- hydroxylated m-HfO2(-111) with terminal and bridging OH coverages of 2.3 and 2.3 nm⁻², surface Hf atom (bonded to 6 O, and to O of the adsorbate; 1.9 Å below the adsorbate-free surface's top heavy atom) beside the adsorbed product of the step O-W(NtBu)2(NMe2)* + H2O → O-W(NtBu)2(OH)* + HNMe2 (earlier: W(NtBu)2(NMe2)2 binds at O-H and loses NMe2 as HNMe2), areal coverage of 0.76 per square nanometer: r2SCAN on r2SCAN+rVV10 geometries (remark: the product may have lower forms) net Bader charge of the hafnium atom in the ground state 2.65 e, Bader atomic charge q(Hf) in the core-hole final state, hole charge counted 2.81 e